According to r²SCAN, chalcopyrite MgGeP2 has a lattice constant a of 5.759 Å and a lattice constant c of 10.61 Å. According to rev-vdW-DF2, a sheet of NbSSe (space group P63mc) (4 layers) (remark: doubtful) has a work function of 6.15 eV. According to PBEsol, the (10-10) surface of wurtzite ZnO (space group P63mc) (11.2 Å film) has an electron affinity of 5.00 eV. Experiment gives it an electron affinity of 4.6 eV (single crystal, (10-10) face, sputtered and annealed, extrapolated to time zero after annealing, ARUPS). According to PBE, the (10-10) surface of wurtzite CdS (space group P63mc) (18.2 Å film) has a calculated band gap of 1.29 eV. When bulk CdS (P63mc) is measured, the band gap is 2.4 eV (295 K). At the PBEsol level, a chromium dopant on a niobium site (6-fold site) in Nb3B2 (space group P4/mbm) (sublattice concentration 1/18) shows a density of states within about 0.4 eV of the Fermi level of 0.328 states/eV per atom. According to r²SCAN, a neutral hafnium-on-manganese antisite in HfMnO3 (space group R3c) (40-atom supercell) (remark: doubtful: the moment doesn't fit the electron count, so bands are partly filled on this k-mesh) has a net spin moment of the cell of 3.147 μB and a largest spin moment on one atom of 3.941 μB. At the PET-MAD-S 1.6 (machine-learned potential) level, a phosphorus dopant on a sulfur site (site 3 of 5) in Mo2Ta2S5Te3 (space group Cm) (sublattice concentration 1/10) (remark: doubtful: it includes the strain energy of another functional's geometry) shows a substitution energy of 1.94 eV. According to PBE, a neutral O vacancy in Cd2ZrO4 (space group Fd-3m) (28-atom cell, from the pure elements) has a defect formation energy of 4.09 eV. At the PBE+D3(BJ) level, Al substituting for Pb in PbCdI4 (space group R-3m) (1 in 4) (remark: doubtful) shows a net spin moment of the cell of 0.926 μB and a largest spin moment on one atom of 0.335 μB. At the PBE level, the (001) surface of Sc2AlN3 (space group Immm) (4.6 Å film) shows a mean distance to the nearest neighbour of 2.097 Å, a distance between the film's outermost nuclei of 2.910 Å and a shortest distance between two atoms of 2.073 Å. At the AM05 level, a thin film exposing the (11-20) face of ZrHf (approx. thickness 10 Å, Li instead of the outermost Hf) shows a calculated band gap of 0.00 eV. According to PBEsol, a neutral Ni vacancy in NiAl2 (space group I4/mmm) (27-atom cell) has a mean outward shift of the defect site's first shell of neighbours of -0.017 Å and a largest shift of a host atom of 0.064 Å. At the PBE level, a (100)-oriented cotunnite-type CaH2 surface (space group Pnma) (5.9 Å thick layer) shows an ionization energy of 5.50 eV. According to LDA, a (100)-oriented TiSi surface (space group Cmmm) (3.6 Å thick layer) has a density of states within about 0.2 eV of the Fermi level of 1.221 states/eV per atom. At the PET-OMat-S (machine-learned potential) level, a neutral arsenic vacancy (site 1 of 4) in Al3As2Sb (space group P3m1) (36-atom supercell, elemental reference states) shows a defect formation energy of 3.83 eV. According to r²SCAN, Bi substituting for Ge (site 1 of 4) in Sn2Si3CGe4 (space group Imm2) (12.5% Bi) has a density of states within about 0.4 eV of the Fermi level of 0.113 states/eV per atom. At the revTPSS level, In4As3P (space group P-43m) (remark: doubtful: it includes the strain energy of another functional's geometry) shows an energy of formation of -0.16 eV/atom. At the LAK level, a freestanding sheet of ScHO2 (space group Cmc21) (3 layers thick) shows an electron affinity of 0.81 eV. According to r²SCAN, a (11-20)-oriented CuPt-type GaInP2 surface (8.0 Å thick layer) (remark: doubtful: it includes the strain energy of another functional's geometry) has a surface energy of 0.73 J/m2. According to LDA, Ni2LaGe2 (space group I4/mmm) has a volume of 16.4 Å³/atom. According to r2SCAN+D3(BJ)-ATM, Sn3HfS8 (space group P-3m1) has an energy of mixing from HfS2 and SnS2 in the P-3m1 structure of 47.92 meV/atom. According to r2SCANh, AgInTeSe (space group Pmm2) (remark: doubtful: it includes the strain energy of another functional's geometry) has an energy of mixing from AgInTe2 and AgInSe2 in the P-4m2 structure of 14.38 meV/atom. According to PET-OMAD-S (machine-learned potential), rock-salt MgSe has a volume of 20.2 Å³/atom. At the PBEsol level, the (110) surface of CrSi2 (space group I4/mmm) (6.5 Å film) (remark: doubtful) shows a work function of 4.35 eV. In the lab, CrSi2 (P6222) shows a work function of 3.78 eV. According to r2SCAN+rVV10, a (110)-oriented CsCl-type AgSc surface (14.4 Å thick layer) has a work function of 3.80 eV. According to PBE, a thin film exposing the (001) face of Bi2GaIn (approx. thickness 15 Å, P instead of the outermost Bi) has a mean distance to the nearest neighbour of 2.894 Å, a height between the outermost atoms of 12.33 Å and a distance from a replaced site to the nearest atom of the rest of the film of 2.682 Å. At the LDA level, a neutral oxygen vacancy (3-fold site) in baddeleyite (ZrO2) (24-atom supercell, Zr-rich conditions) (remark: doubtful: it includes the strain energy of another functional's geometry) shows a defect formation energy of 1.01 eV. According to PET-MAD-S 1.6 (machine-learned potential), the (110) surface of gamma-TiAl (space group P4/mmm) (4.0 Å film) has a surface energy of 1.80 J/m2. According to PBEsol, a tantalum dopant on a tin site in SnGeSi2O8 (space group Pm) (sublattice concentration 1/4) (remark: doubtful) has a substitution energy of -2.45 eV. According to PBE+D3(BJ), a neutral sulfur-on-tellurium antisite (site 1 of 2) in Mo4SSe5Te2 (space group Pm) (24-atom supercell, elemental reference states) has a defect formation energy of -1.29 eV. According to PBE, a neutral titanium vacancy in 211 MAX phase AlTi2C (32-atom supercell, elemental reference states) has a defect formation energy of 5.57 eV. According to PET-OMat-S (machine-learned potential), a phosphorus dopant on a carbon site in NbHfC2 (space group P3m1) (sublattice concentration 1/18) has a substitution energy of 0.64 eV.